Q: What does r²SCAN give for Ti2Se2S (space group P21/m)?
A: The computed E_gap is 0.00 eV.

Q: What does DD-r2SCANH with spin-orbit coupling give for potassium calcium iodide (KCaI3) (space group Cmcm)?
A: The computed E_gap is 5.56 eV.